Experimentally, I4STl6 (P4/mnc) has a band gap of 2.04 eV. When I4STl6 in P4/mnc is calculated with DFT-HSE06, the calculated maximum bandgap in the neighbourhood of the Fermi energy is 2.346 eV and the calculated HOMO-LUMO gap is 2.346 eV.